{"compound": "Ir₂PdNiSi₂Ge₂", "space_group": "Pm", "method": "PW91", "calculated band gap [eV]": 0.00}